Computed values

* CsNaMgSe2 (space group No. 119): HSE12 theoretical electronic band gap 3.38 eV